Computed values

At the optB86b-vdW on r²SCAN geometries level, dissolved Ge in W in Pm-3n (remark: the same calculation in r2SCAN missed its lab check on differences between solutes) shows a Q_vac (equilibrium, from the most stable site) of 5.86 eV.
According to optB86b-vdW on r²SCAN geometries, Y impurity in zirconium in P63/mmc (remark: the same calculation in r2SCAN missed its lab check on differences between solutes) has a Q_vac (equilibrium, from the most stable site) of 2.63 eV.